compound, symmetry, theory, result
OsCs2Cl5F, "I4mm, tetragonal", r2SCAN+rVV10, ⟨V_Bader⟩(Cs) 35.8 Å3; ⟨V_Bader⟩(Os) 13.3 Å3; ⟨V_Bader⟩(Cl) 29.5 Å3; ⟨V_Bader⟩(F) 17.9 Å3
half-Heusler SnNiHf, -, r2SCAN, ⟨V_Bader⟩(Hf) 15.0 Å3; ⟨V_Bader⟩(Ni) 17.2 Å3; ⟨V_Bader⟩(Sn) 23.9 Å3
Fe3Mg4Yb4H22, "P-43m, cubic", r2SCAN, ⟨V_Bader⟩(Yb) 15.4 Å3; ⟨V_Bader⟩(Mg) 5.4 Å3; ⟨V_Bader⟩(Fe) 11.1 Å3; ⟨V_Bader⟩(H) 7.6 Å3
ZnCuBaSi2, "I-4m2, tetragonal", r2SCAN, ⟨V_Bader⟩(Ba) 23.7 Å3; ⟨V_Bader⟩(Cu) 16.0 Å3; ⟨V_Bader⟩(Zn) 15.7 Å3; ⟨V_Bader⟩(Si) 21.2 Å3
LiFeH2P2O6, "I-42d, tetragonal", r2SCAN+U, ⟨V_Bader⟩(Li) 3.2 Å3; ⟨V_Bader⟩(Fe) 7.5 Å3; ⟨V_Bader⟩(H) 10.5 Å3; ⟨V_Bader⟩(P) 3.7 Å3; ⟨V_Bader⟩(O) 16.2 Å3
Mg4ZnIn5, P-1, r2SCAN, ⟨V_Bader⟩(Mg) 8.1 Å3; ⟨V_Bader⟩(Zn) 24.5 Å3; ⟨V_Bader⟩(In) 33.1 Å3
CuAgF3, "C2/m, monoclinic", r2SCAN+U, ⟨V_Bader⟩(Ag) 18.2 Å3; ⟨V_Bader⟩(Cu) 8.9 Å3; ⟨V_Bader⟩(F) 12.3 Å3
Mg2NbPt3, P4/mmm, r2SCAN, ⟨V_Bader⟩(Mg) 5.1 Å3; ⟨V_Bader⟩(Nb) 13.1 Å3; ⟨V_Bader⟩(Pt) 23.6 Å3
Ca8SbAs5, I-4, r2SCAN+rVV10, ⟨V_Bader⟩(Ca) 14.6 Å3; ⟨V_Bader⟩(Sb) 45.5 Å3; ⟨V_Bader⟩(As) 39.9 Å3
Ti6BaO13, "P-1, triclinic", r2SCAN, ⟨V_Bader⟩(Ba) 23.2 Å3; ⟨V_Bader⟩(Ti) 6.9 Å3; ⟨V_Bader⟩(O) 12.7 Å3
TaCa7Si2N9, "P21/m, monoclinic", r2SCAN, ⟨V_Bader⟩(Ca) 12.5 Å3; ⟨V_Bader⟩(Ta) 11.9 Å3; ⟨V_Bader⟩(Si) 3.4 Å3; ⟨V_Bader⟩(N) 17.8 Å3
Li3AgBr4, Pmn21, r2SCAN+rVV10, ⟨V_Bader⟩(Li) 3.8 Å3; ⟨V_Bader⟩(Ag) 24.5 Å3; ⟨V_Bader⟩(Br) 42.0 Å3